{"compound": "BaY2O4", "space_group": "Pnma", "system": "element: Ba", "method": "r²SCAN, harmonic", "root-mean-square displacement of Ba along one axis at 298 K by r2SCAN [Å]": 0.079}
{"compound": "BaCuScS3", "space_group": "Cmcm, #63", "system": "element: Ba", "method": "r²SCAN, harmonic", "root-mean-square displacement of Ba along one axis at 298 K by r2SCAN [Å]": 0.101}